Simulation summary

crystal  symmetry  case  functional  result
ZnIn2GeN4  I-42m  carriers: electrons  PBEsol, with HSE06's band energies  share of electron resistivity from LA and TA phonon scattering (nearest 5%) 5 %; electron density-of-states effective mass (HSE06) 0.13 m_0
Tl2HgS2  P-1  -  DFT-r2SCAN  modulus of rigidity (G) 6 GPa; Young's modulus E 15 GPa
Mo3O7F2  Cmcm  -  DFT-r2SCAN  modulus of rigidity (G) 92 GPa; Young's modulus E 237 GPa
ZnHf2Zr3Ta2O16  P21  (22-1) surface  DFT-r2SCAN  surface energy σ 1.18 J m⁻²
BaCaLa2O2F6  P4mm  -  DFT-PBEsol  PBEsol orientation-averaged coefficient of linear thermal expansion α at room temperature in the full quasiharmonic approximation 20.6 10⁻⁶/K; absolute ratio of negative- to positive-Grüneisen mode contributions to thermal expansion at room temperature (PBEsol) 0.00 %; minimum principal thermal expansion coefficient at room temperature (PBEsol) 16.4 10⁻⁶/K; highest principal thermal expansivity at room temperature calculated with the PBEsol functional 19.1 10⁻⁶/K
barium aluminum niobate  Fm-3m  temperature: 300  Boltzmann equation in r2SCAN  orientation-averaged phonon thermal conductivity at room temperature from r²SCAN Boltzmann transport calculations 9.03 W/m·K; lattice thermal conductivity along the least conductive direction at room temperature (r2SCAN) 9.00 W/m·K; κL anisotropy (max/min) at room temperature from the r²SCAN phonon BTE 1.00; average relative linewidth ⟨Γ/ω⟩ at room temperature from the r2SCAN phonon Boltzmann equation 1.88 %; proportion of κL due to wave-like phonon tunnelling at room temperature (Boltzmann equation, r2SCAN) 5.58 %
LiMg6Ga2AlTe9  Cm  gap: HSE06, wavelength: 589, thickness: 500  r2SCAN+rVV10  computed Kane energy EP of the lowest direct interband transition 0.53 eV
Li3N2  Immm  -  DFT-r2SCAN  lowest principal plasma energy 2.81 eV; second-largest principal plasma energy ħω_p as a fraction of the largest 0.70; solar absorptance of a flat surface 45 %; luminous transmittance in daylight (10 nm film) 90 %; plasmonic FOM (−Re ε/Im ε) at 532 nm 0.37; optical reflectivity at a wavelength of 532 nm 33 %
SnONH  Pnma  -  r2SCAN+rVV10  max. principal κL (300 K, BTE, r2SCAN) 41.13 W/m·K
Ta2GeSi3  P4mm  spin-orbit: if heavy  the bands' velocities (r2SCAN, with PBEsol's spin-orbit correction)  plasma energy ħω_p calculated with r2SCAN, including any SOC shift 5.59 eV
TaSiAs  P4/nmm  spin-orbit: if heavy  the bands' velocities (r2SCAN, with PBEsol's spin-orbit correction)  Drude plasma frequency calculated with r2SCAN 2.23 eV
LaAlN2  P3121  -  DFT-r2SCAN  bulk modulus B0 150 GPa
zirconium(IV) molybdate  P-3m1  (0001) slab  DFT-r2SCAN  surface energy σ 0.13 J m⁻²
Mg2GaSbN4  Pmn21  -  DFT-r2SCAN  modulus of rigidity (G) 75 GPa; Young's modulus E 191 GPa
K2Na9LiAl2As6  P1  -  DFT-r2SCAN  modulus of rigidity (G) 16 GPa; Young's modulus E 39 GPa
RbHg2GaO4  P42/n  -  r2SCANh  net spin moment 0.00 Bohr magnetons per atom